AgInSc$_6$Zn$_4$ (space group I4/mmm, No. 139) was studied in MACE-MPA-0 (machine-learned potential), where its lowest optical-branch frequency at the BZ center (negative for an imaginary mode) equals 54.22 1/cm.
La$_3$LuS$_3$Se$_3$Y$_2$ (space group Cm, No. 8) was studied in DFT (r2SCAN), where its calculated band gap equals 0.0 eV.
Within DFT (LDA), VWPd2 (space group Cmmm) is found to have an electronic density of states near the Fermi level (within about 0.2 eV) of 0.858 states/eV per atom and an average Fermi velocity of 3.684 10⁵ m/s.
Cd$_5$La (space group P6/mmm, No. 191) (lattice parameters set to LaAg$_5$ values) was studied in WC, where its electronic density of states near the Fermi level (within about 0.2 eV) equals 0.407 states/eV per atom.